CsBa2Co2F11 (I-4m2) by r2SCAN+U shifted to the HSE06 gap → refractive index perpendicular to the c axis at 589 nm 1.56, n_c(589 nm) 1.55
gallium sesquisulfide (C2/m) by r2SCAN+rVV10 shifted to the HSE06 gap → n_b(589 nm) 2.38, 589 nm refractive index for polarization 28° off the c-axis 2.45, refractive index n at 21° from [100] (λ = 589 nm) 2.46
RaLaCuS3 (Cmcm) by r2SCAN+rVV10 shifted to the HSE06 gap → refractive index at 589 nm for light polarized along a 2.55, n_b(589 nm) 2.44, n_c(589 nm) 2.55
Ba3ZnGe2O8 (P-3m1) by r2SCAN shifted to the HSE06 gap → refractive index perpendicular to the c axis at 589 nm 1.87, n_c(589 nm) 1.93
AsSe2 (P2_1) by r2SCAN+rVV10 shifted to the HSE06 gap → n_b(589 nm) 3.72, 589 nm refractive index for polarization 48° off the c-axis 3.95, refractive index n at 32° from [100] (λ = 589 nm) 4.00
C10H10O2 (P-1) by r2SCAN+rVV10 shifted to the HSE06 gap → principal refractive index at 589 nm approximately along b* 1.56, refractive index n at 20° from [100] (λ = 589 nm) 1.90, 589 nm refractive index for polarization 26° off the c-axis 2.52
manganese(II) selenide (R-3m) by r2SCAN shifted to the HSE06 gap → refractive index perpendicular to the c axis at 589 nm 3.15, n_c(589 nm) 3.14; vs lab value: MnSe (Fm-3m): refractive index 3.12 (at 589 nm)
BiGeF5 (P1) by r2SCAN shifted to the HSE06 gap+SOC → refractive index n at 20° from [100] (λ = 589 nm) 1.77, 589 nm refractive index for polarization 38° off the c-axis 1.78, refractive index n at 20° from [010] (λ = 589 nm) 1.80